CaAuSb (P63/mmc) | r²SCAN | interband ε_2 at 3 eV: 15 | interband ε_2 at 5 eV: 5.9
tetragonal Sc3Zn5 (I4/mmm, No. 139) | r²SCAN | interband ε_2 at 0.5 eV: 57 | interband ε_2 at 0.75 eV: 58 | interband ε_2 at 1 eV: 33 | interband ε_2 at 1.25 eV: 28 | interband ε_2 at 1.5 eV: 21 | interband ε_2 at 2 eV: 17
orthorhombic Ag2GeMgSr (Imm2, No. 44) | r²SCAN | interband ε_2 at 0.5 eV: 21 | interband ε_2 at 0.75 eV: 17 | interband ε_2 at 1 eV: 13 | interband ε_2 at 1.25 eV: 19 | interband ε_2 at 1.5 eV: 17 | interband ε_2 at 2 eV: 14
trigonal CIn2NY4 (P-3m1, No. 164) | r²SCAN | interband ε_2 at 0.5 eV: 43 | interband ε_2 at 0.75 eV: 19 | interband ε_2 at 1 eV: 20 | interband ε_2 at 1.25 eV: 16 | interband ε_2 at 1.5 eV: 13 | interband ε_2 at 2 eV: 10
monoclinic Mg2RuZn6 (C2/m, No. 12) | r²SCAN | interband ε_2 at 3 eV: 16 | interband ε_2 at 5 eV: 5.9
orthorhombic Ag4Pd3 (Immm, No. 71) | r²SCAN | interband ε_2 at 0.5 eV: 13 | interband ε_2 at 0.75 eV: 19 | interband ε_2 at 1 eV: 22 | interband ε_2 at 1.25 eV: 21 | interband ε_2 at 1.5 eV: 17 | interband ε_2 at 2 eV: 13
ScHf2Zr3N6 (C2/m) | r²SCAN | interband ε_2 at 3 eV: 0.88 | interband ε_2 at 5 eV: 4.2
hexagonal Au2GaLa (P63/mmc, No. 194) | r²SCAN | interband ε_2 at 0.5 eV: 100 | interband ε_2 at 0.75 eV: 42 | interband ε_2 at 1 eV: 21 | interband ε_2 at 1.25 eV: 13 | interband ε_2 at 1.5 eV: 9.9 | interband ε_2 at 2 eV: 11
orthorhombic AlCCo2Sc (Cmcm, No. 63) | r²SCAN | interband ε_2 at 3 eV: 11 | interband ε_2 at 5 eV: 8.8
orthorhombic As6BaSr2 (Cmmm, No. 65) | r²SCAN+rVV10 | interband ε_2 at 0.5 eV: 73 | interband ε_2 at 0.75 eV: 27 | interband ε_2 at 1 eV: 16 | interband ε_2 at 1.25 eV: 14 | interband ε_2 at 1.5 eV: 9.7 | interband ε_2 at 2 eV: 7.6
monoclinic Au9Pt3Sr (C2/m, No. 12) | r²SCAN | interband ε_2 at 3 eV: 12 | interband ε_2 at 5 eV: 5.5
tetragonal In3Sr4Zn (P4/mmm, No. 123) | r²SCAN | interband ε_2 at 3 eV: 5.2 | interband ε_2 at 5 eV: 4.3
cubic Ca4Ni (Pm-3m, No. 221) | r²SCAN | interband ε_2 at 3 eV: 3.5 | interband ε_2 at 5 eV: 1.5
rhombohedral Al3Ca2Mg (R-3m, No. 166) | r²SCAN | interband ε_2 at 3 eV: 10 | interband ε_2 at 5 eV: 4.1
tetragonal In2Pt8Sb (P4/mmm, No. 123) | r²SCAN | interband ε_2 at 3 eV: 12 | interband ε_2 at 5 eV: 6.4
hexagonal SiTe2Ti6 (P-62m, No. 189) | r²SCAN | interband ε_2 at 3 eV: 11 | interband ε_2 at 5 eV: 10
ScRh4Sn3 (I4/mmm) | r²SCAN | interband ε_2 at 3 eV: 14 | interband ε_2 at 5 eV: 11
cubic IrMgSb (F-43m, No. 216) | r²SCAN | interband ε_2 at 0.5 eV: 18 | interband ε_2 at 0.75 eV: 21 | interband ε_2 at 1 eV: 22 | interband ε_2 at 1.25 eV: 11 | interband ε_2 at 1.5 eV: 6.0 | interband ε_2 at 2 eV: 8.4
Ag4SbS4 (Cmcm) | r²SCAN | interband ε_2 at 0.5 eV: 0.45 | interband ε_2 at 0.75 eV: 3.8 | interband ε_2 at 1 eV: 4.3 | interband ε_2 at 1.25 eV: 3.9 | interband ε_2 at 1.5 eV: 2.2 | interband ε_2 at 2 eV: 2.5
tetragonal Pt5SbZr (P4/mmm, No. 123) | r²SCAN | interband ε_2 at 3 eV: 16 | interband ε_2 at 5 eV: 9.4
tetragonal Al2CuPd9 (P4/mmm, No. 123) | r²SCAN | interband ε_2 at 3 eV: 11 | interband ε_2 at 5 eV: 6.1
orthorhombic Al6MgRh5 (Immm, No. 71) | r²SCAN | interband ε_2 at 0.5 eV: 52 | interband ε_2 at 0.75 eV: 48 | interband ε_2 at 1 eV: 45 | interband ε_2 at 1.25 eV: 31 | interband ε_2 at 1.5 eV: 18 | interband ε_2 at 2 eV: 9.7
tetragonal CuGaZn6 (P4/mmm, No. 123) | r²SCAN | interband ε_2 at 3 eV: 10 | interband ε_2 at 5 eV: 2.7
orthorhombic Pd5Sc2Zn (Pbam, No. 55) | r²SCAN | interband ε_2 at 3 eV: 17 | interband ε_2 at 5 eV: 8.2